* FePO₄ in I4̄: r2SCANh calculated bandgap 4.03 eV
* PdSiS₃ in C2/m: HSE calculated bandgap 2.32 eV
* Bi₂CdAu₂Cs₂ in C2/m: r2SCANh calculated bandgap 1.87 eV
* SnZn₃Se₅ in C222₁: r2SCAN+rVV10 calculated bandgap 1.30 eV